cubic BaMoO3, Si-for-Mo substitution, site fraction 1/8; rev-vdW-DF2; mean density of states in a window of roughly ±0.4 eV centred on EF: 0.376 states/eV per atom
L12 VCo3, Ge-for-Co substitution, site fraction 1/24; HSE06; mean density of states in a window of roughly ±0.4 eV centred on EF: 0.350 states/eV per atom
Mg4Rh2Ag3 [P-3m1], neutral Mg-on-Rh antisite, 36-atom cell; HSE06; mean density of states in a window of roughly ±0.4 eV centred on EF: 0.248 states/eV per atom
HfRh4Zn2Al [P4/mmm]; r2SCAN; mean density of states in a window of roughly ±0.4 eV centred on EF: 0.234 states/eV per atom
Ni3CuAl4 [Im-3m], neutral O interstitial, 32-atom cell; r2SCAN; mean density of states in a window of roughly ±0.4 eV centred on EF: 0.309 states/eV per atom
TiPdNi2Ge2 [#99]; LDA; mean density of states in a window of roughly ±0.4 eV centred on EF: 0.944 states/eV per atom; largest on-site spin moment: 0.000 Bohr magnetons
Sn4S3SeTe4 [#156], Al-for-Sn substitution (site 1 of 4), site fraction 1/12; r²SCAN+D3(BJ); mean density of states in a window of roughly ±0.4 eV centred on EF: 0.289 states/eV per atom
Sc8Si3Te4Se [R-3m], Mo substituting for Sc (next to 3 Si and 3 Te), 1 in 16; PBEsol; mean density of states in a window of roughly ±0.4 eV centred on EF: 0.415 states/eV per atom
Ti5Zn4Al [#123]; r2SCAN; mean density of states in a window of roughly ±0.4 eV centred on EF: 0.531 states/eV per atom; spin polarization near the Fermi level: 8.07 %; largest on-site spin moment: 0.865 Bohr magnetons
ScSeS [#12]; PBEsol; mean density of states in a window of roughly ±0.4 eV centred on EF: 0.151 states/eV per atom
ScZr9Al2 [#123], neutral missing Zr atom (site 4 of 4), 24-atom supercell; PBEsol; mean density of states in a window of roughly ±0.4 eV centred on EF: 1.111 states/eV per atom
dizirconium silicide [#140], Cd-for-Si substitution, doped with 12.5% cadmium; SCAN+rVV10; mean density of states in a window of roughly ±0.4 eV centred on EF: 0.663 states/eV per atom
Pd3Te8 [#148], neutral Te-on-Pd antisite defect, 33-atom supercell; optPBE-vdW; mean density of states in a window of roughly ±0.4 eV centred on EF: 0.533 states/eV per atom
La3Pd [Cmcm], (110) surface, 3.7 Å film; PBEsol; mean density of states in a window of roughly ±0.4 eV centred on EF: 2.266 states/eV per atom
Ba5As2 [C2/c], Sr substituting for Ba (4-fold site), 10% Sr; HSE06; mean density of states in a window of roughly ±0.4 eV centred on EF: 0.702 states/eV per atom
Ti2Ru4PtAl3 [#160], neutral missing Ru atom (site 2 of 4), 30-atom supercell; r2SCAN; mean density of states in a window of roughly ±0.4 eV centred on EF: 0.369 states/eV per atom